DFT results

formula & symmetry & case & theory & computed bandgap [eV] \\
\hline
Zr3Si3N8 & P-6 & on the lattice of Ti3Si3N8 & HSE & 2.32 \\